Computed values

When ordered Sn0.25Ge0.75S [Pmmm] is calculated with GGA-PBEsol, the lowest optical phonon at the zone centre (negative if imaginary) is -115.8 cm⁻¹.
When AlAs2Ga2Sb [P3m1] is calculated with GGA-PBEsol, the lowest optical phonon at the zone centre (negative if imaginary) is 29.95 cm⁻¹.
When Co4Ge4V3Zr [Pm] is calculated with MACE-MPA-0 (machine-learned potential), the lowest optical phonon at the zone centre (negative if imaginary) is 68.03 cm⁻¹.
We ran MACE-MPA-0 (machine-learned potential) on Na4SO5 [I4] and found that its lowest optical phonon at the zone centre (negative if imaginary) is 73.95 cm⁻¹.